Computed values

Compound; Symmetry; Theory; Shear modulus of elasticity [GPa]; E-modulus [GPa]
SrCa3Mn8O16; Pm; r2SCAN+U; 73; 186
TlHf2N3; P-3m1; DFT-r2SCAN; 72; 185